PBEsol ΔSCF on r²SCAN+rVV10 geometries predicts that an Al atom (in C4H10AlO3; bonded to O and C, and to 2 O of the surface) of the adsorbed product of the step O-AlEt2* + O3 → O-AlEt(OOOEt)* (earlier: AlEt3 monomer binds at O-H and loses Et as C2H6) on α-cristobalite SiO2(101) with 4.9 single silanols per nm² (coverage 0.61 per nm²) (remark: its lab check passed, but had no case like this; its calibration, in a metal, may not carry over; the product may have lower forms) has an Al 2p3/2 binding energy (referenced to the vacuum level of the adsorbate-free surface, calibrated to one measured line) of 79.27 eV.